First-principles data

Mg-substituted polar orthorhombic HfO2 with Mg on 3.12% of cation sites and 1.56% of the O sites vacant to compensate it, film orientation (001), biaxial strain +2%, alloy model: one Hf31MgO63 SQS, domain state: single, tensor axes: 1 = long axis, 3 = P direction from the fluorite reference by r2SCAN+rVV10 (remark: not checked against measurements) → 33 component of the piezoelectric stress tensor e -1.91 C m⁻², 31 component of the piezoelectric stress tensor e -2.79 C m⁻², 32 component of the piezoelectric stress tensor e -1.76 C m⁻², 15 component of the piezoelectric stress tensor e -0.54 C m⁻², 24 component of the piezoelectric stress tensor e 0.41 C m⁻²
dissociative electron attachment to gas-phase SnCl2(OH)2 yielding SnCl(OH)2⁻ + Cl by PBE0-D3(BJ)//ωB97X-D3(BJ) (remark: not checked against measurements) → minimum energy thermochemically required for the reaction at 0 K 0.27 eV
bare TiN(100), reaction HfCl4 → HfCl3* + Cl* at a full inhibitor layer of acetylacetone (enol) (bound by Hacac → C5H7O2* + ½ H2; 3.4 per nm²), less one molecule per cell,, 1.78 nm² cell by r2SCAN+rVV10 → transition-state Bader charge of the reacting Ti atom 1.88 e, transition-state Bader charge of the reacting N atom -1.85 e, transition-state Bader charge of the reacting Hf atom 2.50 e, transition-state Bader charge of the reacting Cl atom -0.74 e
α-In2Se3-type In2S3 monolayer, at +4% biaxial strain, in a form with sixfold metals and the middle anion moved towards a lower metal, on the polar form's lattice by PBEsol (remark: not checked against measurements) → ΔE relative to the polar phase 76.95 meV per 5-atom cell
amorphous In-Ga-Zn-O (In:Ga:Zn = 1:3:2), O atom (bonded to 1 In and 2 Ga; 3.08 Å from the defect) at interstitial H (charge -1; as H on metal; nearest metals In at 1.8 Å, Ga at 2.7 Å, Ga at 2.7 Å, Zn at 2.8 Å and Zn at 2.9 Å) by HSE06 on r2SCAN geometries (remark: such values missed their lab check; a learned potential made the glass; usually not the lowest form at this charge) → ¹⁷O NMR quadrupolar coupling parameter C_Q 5.17 MHz
Li4Sr3Sb4 (Immm), r2SCAN structure, axes a < b < c by r2SCAN+SOC + Boltzmann transport with a constant mean free path (remark: not checked against measurements; without dispersion, so weakly bound layers or chains may lie too far apart) → three-axis-averaged transverse orbital Δρ/ρ(0) at Bℓ = 100 T nm (ℓ the mean free path) 2.6 %, three-axis-averaged transverse orbital Δρ/ρ(0) at Bℓ = 1000 T nm (ℓ the mean free path) 120 %, longitudinal orbital MR (three-axis average, field × mean free path = 100 T nm) 0.47 %, longitudinal orbital MR (three-axis average, field × mean free path = 1000 T nm) 5.9 %
a single Co adatom at a B step (with a triangular microfacet) of Pt(111) by r2SCAN+rVV10 (remark: this method missed its lab check on metal adatoms; the slab's magnetism may be an artefact) → adsorption energy at the base of the step, with respect to an isolated atom (negative means binding) -4.809 eV
reactant complex of the gas-phase oxidative addition Ru(PhEt) + HCl → RuH(PhEt)Cl, triplet; PhEt: ethylbenzene by ωB97X-D3(BJ) (ωB97X-V for some structures) → ΔS(298 K, 1 bar) relative to separated reactants -117.6 J/(mol K)
MoH2Cp2 adsorbed on Mo(110) precovered with 1.1 (Cp) per nm², 1.75 nm² cell by RPBE//rev-vdW-DF2 (remark: the same calculation in rev-vdW-DF2 missed its lab check on clean surfaces; it may split as it lands) → surface binding energy of the adsorbate, Eb (negative if bound) -1.82 eV
Si3N4 glass, one H2 molecule, saddle point at a single cell's diffusion bottleneck, whose center is 1.38 Å from the closest atom of the guest-free glass, closest contact d(H–N) = 1.92 Å by r2SCAN+rVV10 (remark: a learned potential made the glass; for the intact gas, which may also react with the glass; the gas reacts beyond the saddle) → highest harmonic eigenfrequency of the guest with the glass immobilised 4250 1/cm, 2nd highest harmonic frequency of the guest (host atoms fixed) 1310 1/cm, guest harm. vib. freq. (3rd highest, glass fixed) 980 1/cm, 4th largest harmonic wavenumber of the guest species with the host immobilized 820 1/cm, 5th largest harmonic wavenumber of the guest species with the host immobilized 470 1/cm
amorphous HfO2 with 6.7 OH per nm², reaction Hf(NEtMe)4 → HfC12H32N4(H)* (in which the surface's O-H bond parts, with what it took from the surface in brackets; Hf(NEtMe)4 = tetrakis(ethylmethylamido)hafnium) at a full inhibitor layer of butanethiol (bound by BuSH + OH* → C4H9S* + H2O; 3.3 per nm²), less one molecule per cell,, 1.19 nm² cell by rev-vdW-DF2//r2SCAN+rVV10 (remark: not checked against measurements; one patch of a glass that a learned potential made) → reaction energy from the separated reactants to the adsorbed products -1.44 eV
amorphous InGaZnO4 with a surface OH density of 6.9 nm⁻², surface O atom (bonded to Ga, Zn and In, and to Zn of the adsorbate; 2.1 Å below the adsorbate-free surface's top heavy atom) beside the adsorbed product of the step O-ZnEt* + H2O → O-Zn(OH)* + C2H6 (earlier: ZnEt2 binds at O-H and loses Et as C2H6), θ = 0.86 nm⁻² by r2SCAN ΔSCF on r2SCAN+rVV10 geometries (remark: its lab check passed, but had no case like this; one small patch, and a learned potential made the glass; the surface is metastable, as it has a lower form; the product may have lower forms) → O 1s core-level binding energy (CLBE, from the surface's pre-adsorption vacuum level, aligned to one measured peak) 535.03 eV, ΔEB(O 1s) relative to the substrate line 0.48 eV, initial-state O 1s chemical shift referenced to the substrate signal 0.29 eV, screening component of the substrate-referenced oxygen 1s binding-energy shift 0.19 eV
model SiOCH: methylated a-SiO2, 2.8 Si-CH3 nm⁻², 1.4 OH nm⁻², reaction OH* + BuSH → SBu* + H2O (BuSH = butanethiol), 1.45 nm² of surface per supercell by r2SCAN+rVV10 (remark: not checked against measurements; one patch of a glass that a learned potential made; the slab may have a lower form) → reaction energy from the separated reactants to the adsorbed products -0.02 eV, ΔEr for non-interacting reactants going to non-interacting products 0.29 eV, ΔE_des (gaseous product) 0.32 eV
aqueous cleavage of the Ge-Ge bond of Ge(GeH3)(OH)2-GeH3 (a cluster model of germanium) by HF with HCl, 3 extra explicit H2O, [preassociated etchant] = 1 M, associative mechanism by LC-ωPBE-D3(BJ)/SMD//B3LYP-D4 (remark: this method missed its lab check) → Gibbs free energy of the product complex relative to the separated reactants at 25 °C -6.7 kJ mol⁻¹
gas-phase dissociative ionization e⁻ + Ru(dmae) → Ru⁺ + dmae + 2 e⁻, dmae: 2-dimethylaminoethoxo by B2GP-PLYP-D3(BJ)//ωB97X-D3(BJ) (remark: not checked against measurements; a ground state's spin is unsure; spin-contaminated; an atom's spin-orbit lowering may be too small) → minimum energy thermochemically required for the reaction at 0 K 10.50 eV
Ag (Fm-3m), free-standing 0.47 nm thick (111) film, 2 atomic layers, 300 K, current along [10-1] by RPBE on rescaled r2SCAN geometries (remark: not checked against measurements) → ballistic Landauer conductance per unit width at μ − EF = -0.2 eV 5.48 G₀/nm, ballistic Landauer conductance per unit width at μ − EF = -0.1 eV 5.67 G₀/nm, ballistic Landauer conductance per unit width at μ − EF = +0.1 eV 5.87 G₀/nm, ballistic Landauer conductance per unit width at μ − EF = +0.2 eV 5.80 G₀/nm